According to r²SCAN+rVV10, an isolated Ru adatom on Ta(110) with 0.25 ML of Ru substituted into the surface layer (remark: the added element's arrangement is assumed) has a minimum adatom–Ta distance at the TS of the lowest-barrier hop of 2.33 angstrom, an adatom height at the transition state of the easiest hop, relative to the clean surface's outermost atom of 1.79 angstrom, a net atomic charge from Bader analysis at the saddle of the easiest hop of -0.76 e and an abs(m_s) of the adatom from Hirshfeld partitioning, saddle point of the lowest-barrier hop of 0.00 μB.